Dy2Sc3S6 (C2/m, monoclinic) / r2SCAN meta-GGA / photon-energy span of the optically clear window above the lowest-lying plasmon mode: 0.00 eV / width of the hyperbolic energy window: 0.00 eV / chroma C*: 30 / lightness in CIE L*a*b* colour space: 40 / a* value: 29 / yellowness (b*): 3